Ta2HfVC3 [P1, triclinic] / SevenNet-l3i5 (machine-learned potential) / enthalpy of mixing ΔH_mix from the C2/m end members Ta2V2C3 and Ta2Hf2C3: 41.84 meV atom⁻¹